First-principles data

LAK on r2SCAN geometries run on amorphous In-Ga oxide (In:Ga = 3:1), In atom (bonded to 5 O; 3.80 Å from the defect) at an O vacancy holding one H (charge +1; as H on metal; the missing O was bonded to 4 In; nearest metals In at 2.2 Å, In at 2.3 Å, In at 2.3 Å, In at 2.4 Å and In at 3.6 Å) (remark: such values missed their lab check, which had only other elements; a learned potential made the glass) finished: quadrupole coupling C_Q of ¹¹⁵In = -282 MHz
LAK on r2SCAN geometries run on amorphous In-Ga-Zn oxide (In:Ga:Zn = 2:1:2), In atom (bonded to 5 O; 3.63 Å from the defect) at interstitial H (charge -1; as a hydroxyl; nearest metals In at 2.6 Å, Zn at 2.6 Å, Zn at 2.6 Å, In at 2.7 Å and In at 2.8 Å) (remark: such values missed their lab check, which had only other elements; a learned potential made the glass; it may ionize in a larger cell; metals trap two of the electrons, and in HSE06 such forms are almost never as stable as charge +1) finished: quadrupole coupling C_Q of ¹¹⁵In = 171 MHz